DFT results

Compound, Symmetry, System, Method, Remark, Formation energy from the elements [eV per atom], lab value
KRb2AgCr2O8, P-3m1, -, DFT-PBE, -, -1.8, -
LiCo2, P63/mmc, -, DFT-PBEsol, -, 0.2, -
monoclinic ordered Ga₀.₇₅Al₀.₂₅N, "Cm, no. 8", -, DFT-PBEsol, -, -0.8, -
orthorhombic K₃TaSb₂O₉, "Cmmm, no. 65", -, DFT-PBE, doubtful: it includes the strain energy of another functional's geometry, -1.7, -
monoclinic HfZr₅C₂N₄, "Pm, no. 6", -, DFT-r2SCAN, -, -1.7, -
tetragonal Zn₄TeSe₂O, "P4̄2m, no. 111", -, RPBE, doubtful: it includes the strain energy of another functional's geometry, -0.6, -
orthorhombic TaNbAsP, "Imm2, no. 44", -, DFT-PBE, -, -0.8, -
monoclinic ordered WSe₁.₅S₀.₅, "Cm, no. 8", "2D form, 1 layer", r2SCAN+D3(BJ), -, -0.6, -
monoclinic Bi₂Sb₂SeTe₅, "P2/m, no. 10", "2D form, 1 layer", PBE+D3(BJ), -, -0.1, -
orthorhombic PbSiGe₆, "Amm2, no. 38", -, DFT (LDA), -, 0.1, -
TaMoS4, P-6m2, -, r2SCAN+rVV10, -, -1.1, -
orthorhombic ordered NiGe₀.₅Si₀.₅, "Pmc2₁, no. 26", -, DFT-PBEsol, -, -0.5, -
Ta₂PdS₆, -, 2D form, DFT-PBEsol, -, -0.9, -
rhombohedral ordered Ga₀.₅Al₁.₅O₃, "R3, no. 146", -, DFT-r2SCAN, doubtful: it includes the strain energy of another functional's geometry, -3.0, -
cubic RuCuAl, "F4̄3m, no. 216", -, DFT-PBEsol, -, 0.3, -
AlN, -, -, PW91, doubtful: it includes the strain energy of another functional's geometry, -1.5, "formation enthalpy -318 kJ/mol (hexagonal, 298 K)"
cubic LiI, "Fm3̄m, no. 225", -, PET-OMAD-S (machine-learned potential), -, -1.3, "formation enthalpy -270.3 kJ/mol (cubic, 298 K)"
tetragonal FeSe, "P4/nmm, no. 129", -, SevenNet-0 (machine-learned potential), doubtful: it includes the strain energy of another functional's geometry, -0.3, formation enthalpy -69 kJ/mol (298 K)
monoclinic ordered Sn₀.₂Si₀.₁Ge₀.₇, "Cm, no. 8", -, MACE-MPA-0 (machine-learned potential), -, 0.0, -
cubic Ti₄Cu₂O, "F4̄3m, no. 216", -, DFT (LDA), doubtful: it includes the strain energy of another functional's geometry, -0.9, -
paraelectric LiNbO3, R-3c, -, MACE-MPA-0 (machine-learned potential), -, -2.6, "LiNbO3 (R3c): formation enthalpy -1338 kJ/mol, or -2.774 eV/atom"
rhombohedral ordered Ga₀.₆Al₀.₄Sb, "R3m, no. 160", -, PET-OMat-S (machine-learned potential), -, -0.1, -
Ga2AlSb3, P3m1, -, DFT-r2SCAN, doubtful: it includes the strain energy of another functional's geometry, -0.2, -
B1 ZrN, -, -, PET-MAD-S 1.6 (machine-learned potential), -, -2.0, formation enthalpy -1.894 eV/atom (298 K)
W3Mo2, Fmmm, -, DFT-PBEsol, doubtful: it includes the strain energy of another functional's geometry, 0.0, -
monoclinic Ga₅AlSb₅P, "Cm, no. 8", -, DFT-PBE, -, -0.2, -
monoclinic ordered HfS₁.₅Se₀.₅, "Cm, no. 8", -, PBEsol+D3(BJ), -, -1.6, -
orthorhombic Ti₃Ge₂Si₄, "C222, no. 21", -, WC, doubtful: it includes the strain energy of another functional's geometry, -0.6, -
Ti2SiGe, P-6m2, -, DFT-PBE, doubtful: it includes the strain energy of another functional's geometry, -0.4, -
Ga6PN5, P31m, -, revPBE+D3(BJ), doubtful: it includes the strain energy of another functional's geometry, -0.4, -
Zn3Se2S, Imm2, -, PBEsol+D3(BJ), doubtful: it includes the strain energy of another functional's geometry, -0.7, -
triclinic Cu₂ZnSnSTeSe₂, "P1, no. 1", -, DFT (LDA), doubtful: it includes the strain energy of another functional's geometry, -0.4, -